Simulation summary

compound; symmetry; system; functional; result
Ca10AgO2(PO4)6; P-3; (0001)-oriented surface, on: anion; DFT-r2SCAN; adsorption energy of atomic hydrogen on a surface anion -1.90 eV
calcite-type chromium borate; -; -; r²SCAN+U; "shear modulus 125 GPa; Young's modulus of elasticity 314 GPa"